DFT results

With r²SCAN, we obtain for FeSn$_2$ [I4/mcm, #140] a magnetic moment of 0.00 μ_B/atom.
Calculations on the 119Sn nuclear gamma resonance (NGR) spectrum of IrPd$_3$Sn$_4$ [Pm, #6] with r²SCAN yield a mean isomer shift δ with respect to CaSnO$_3$ or SnO$_2$ of 1.81 mm/s.
Calculations on TaAgAl2 [P4/mmm] with r²SCAN yield an average atomic basin volume of tantalum from Bader analysis of 20.1 Å³, an average atomic basin volume of silver from Bader analysis of 20.5 Å³ and an average atomic basin volume of aluminum from Bader analysis of 11.8 Å³.
Calculations on SrCu$_4$Sn$_2$ [I4/mcm, #140] with r²SCAN yield an electronic DOS at the Fermi energy of 0.29 per eV per atom.